Computed values

tetragonal YOF / r2SCAN with HSE06 band edges / p-type pinning level above the valence band edge: 1.81 eV / n-type pinning energy below the conduction band minimum: 1.35 eV